transition-state theory on RPBE//r²SCAN+rVV10 run on chlorine-passivated Si(100)-2×1 surface with one chlorine atom on each dimer atom, etch step (*Si)2(*SiCl)Si• + SF6(g) → (*Si)2(*SiCl)SiF + SF5(g) (the dangling bond taking F from SF6), A_cell = 1.18 nm² (remark: r2SCAN+rVV10 missed its lab check on barriers; semilocal DFT tends to lower or remove radicals' barriers) finished: log10 reaction rate (s⁻¹ per free site, from gas, 1 Torr, 25 °C) = -3.2, log10 reaction rate (s⁻¹ per free site, from gas, 1 Torr, 250 °C) = -0.2, log10 reaction rate (s⁻¹ per free site, from gas, 1 Torr, 600 °C) = 1.6